fluorite-type PtSn2 (space group Fm-3m)
functional: RPA@r²SCAN
formation enthalpy: -0.46 eV per atom